At the GGA-PBE level, ScInO<sub>3</sub> (C2/m, No. 12) shows a theoretical band gap E<sub>g</sub> of 2.99 eV.